Simulation summary

Within BEEF-vdW, Fe3Ru5Co2Ni4 (space group Amm2) (remark: doubtful: it includes the strain energy of another functional's geometry) is found to have a mixing energy relative to Fe₄CoNi₂ and Ru₄CoNi₂ in the Fmm2 structure of 50.30 meV per atom.
Within GGA-PBEsol, orthorhombic FeRu₃CoNi₂ (space group Amm2) (remark: doubtful: the cell and its end members may not have kept one structure) is found to have a mixing energy relative to Fe₄CoNi₂ and Ru₄CoNi₂ in the Fmm2 structure of 7.828 meV per atom.